Simulation summary

compound & system & method & 50% thermal conductivity accumulation frequency at 100 nm grain size [cm^-1] & 90% thermal conductivity accumulation frequency at 100 nm grain size [cm^-1] \\
\hline
pyrochlore Nd$_2$Pt$_2$O$_7$ & at T = 600 K & DFT-r2SCAN & 74 & 245 \\